According to PBEsol + Boltzmann transport with a constant mean free path, LaRuSi3 (I4mm, tetragonal) (structure optimized with r2SCAN) (remark: the same calculation in r2SCAN missed its lab check) has an apparent carrier density from the size of the mean Hall coefficient at 295 K of 4.98 ×10²² cm⁻³ and a Hall mobility at 295 K per nm of mean free path of 0.740 cm²/(V s). According to ωB97M-V//ωB97X-D3(BJ), the gas-phase dissociation SiCl2(CO)⁺ → SiCl2⁺ + CO (remark: not checked against measurements) has a dissociation energy at 0 K of 0.85 eV. At the r2SCAN+rVV10 level, single W atom on freestanding GaSe monolayer with one Se vacancy in the top Se layer (remark: this method missed its lab check) shows a binding energy (at its deepest site, against the free atom, positive if bound) of 6.48 eV, an energy relative to the free atom (at the transition state for passing through) of -1.29 eV, an energy relative to bulk W (at its deepest site) of 1.88 eV, an energy relative to bulk W (at the transition state for passing through) of 7.07 eV, an energy relative to an adatom on the pristine sheet (at its deepest site) of -5.49 eV and an energy relative to an adatom on the pristine sheet (at the transition state for passing through) of -0.30 eV. According to rev-vdW-DF2, cyclo[C(C(CH3)2)CHCHC(CH3)(O)CHCH]* on Ru(10-11) has a shortest bond from adsorbate C to surface Ru of 2.14 Å, a shortest bond from adsorbate O to surface Ru of 2.04 Å, a longest C-C bond length within the adsorbate of 1.53 Å and a C-O bond length within the adsorbate of 1.46 Å. According to r2SCAN+rVV10, rock salt-type Al0.67Sc0.33N:Lu (12.5% of cations) (σ = 0, single SQS configuration, Al26Sc16Lu6N48) has an effective coordination number of N of 5.7 and a mean bond length of N of 2.136 Å. At the HSE06 ΔSCF level, a Hf atom (bonded to 7 O at 2.06 to 2.30 Å; 5.7 Å into the amorphous HfO2 from the interface) in a stack of amorphous HfO2/amorphous InGa3Zn2O8 heterostructure (remark: atoms' shifts narrowly missed their lab check; one small model of the interface; the frozen core made Hf's shifts 21% too large in test molecules) shows a core-level Hf 4f binding-energy shift (relative to the mean line inside the amorphous HfO2) of 0.15 eV. According to LAK on r2SCAN geometries, a Zn atom (bonded to 4 O; 2.98 Å from the defect) at an O vacancy holding one H (charge +1; as H on metal; the missing O was bonded to 1 In, 1 Ga and 2 Zn; nearest metals Ga at 1.7 Å, In at 2.2 Å, Zn at 2.9 Å, Zn at 3.0 Å and Zn at 3.0 Å) in amorphous In-Ga-Zn oxide (In:Ga:Zn = 3:1:2) (remark: such values missed their lab check; a learned potential made the glass; includes a lasting rearrangement of the glass) has a quadrupole coupling C_Q of ⁶⁷Zn of -19.0 MHz. At the DFT-PBEsol level, wurtzite Al0.75Sc0.25N containing 12.5 at.% lutetium relative to total cations (fully relaxed, single Al30Sc12Lu6N48 SQS, single domain) (remark: not checked against measurements) shows a piezoelectric constant e33 of 2.82 C/m², a piezoelectric constant e31 of -0.81 C/m², a piezoelectric constant e15 of -0.24 C/m² and a piezoelectric constant e31,f of a clamped film of -2.87 C/m². According to B2GP-PLYP-D3(BJ)//ωB97X-D3(BJ), gaseous Ir(MeCp)2 (name: bis(methylcyclopentadienyl)iridium) (remark: not checked against measurements) has a vertical ionization energy of 4.26 eV, an adiabatic ionization energy of 3.74 eV, an adiabatic electron affinity of 0.52 eV and an anion vertical detachment energy of 1.39 eV. At the RPBE + defect scattering theory level, interstitial Ca in Al2Ca (Fd-3m) (having pushed one Al off its site) (remark: not checked against measurements; less reliable, as a host atom has left its site) shows a residual resistivity in the dilute limit of 23.6 μΩ cm per at.%. According to rev-vdW-DF2, the Mo(CO)/Mo(110) adsorption system has a shortest bond from adsorbate Mo to surface Mo of 2.41 Å, a shortest bond from adsorbate C to surface Mo of 2.12 Å, a shortest bond from adsorbate O to surface Mo of 2.09 Å, a Mo-C bond length within the adsorbate of 2.09 Å and a C-O bond length within the adsorbate of 1.31 Å. At the r2SCAN+rVV10//rev-vdW-DF2 level, the reaction NH* + O* → OH* + N* on Sc/Si-terminated ScSi(010) (axes c < a < b) (remark: not checked against measurements; the program warned about an electronic state) shows a reaction energy (each species adsorbed separately) of 0.18 eV.